First-principles data

| compound | system | functional | integrated spin density summed over all B sites [electrons] | integrated spin density summed over all Mg sites [electrons] | integrated spin density summed over all N sites [electrons] | integrated spin density summed over all Si sites [electrons] |
|---|---|---|---|---|---|---|
| beta-Si3N4 | nearest-neighbor Mg(Si)–B(Si) pair, charge -2, spin 1/2, about Cs symmetry | PBEsol on HSE06 geometries | -0.01 | 0.00 | 0.98 | 0.03 |